DFT (r2SCAN) gives GdScTa2B6 in Pmn21 a ΔH$_f$ of -0.72 eV atom⁻¹.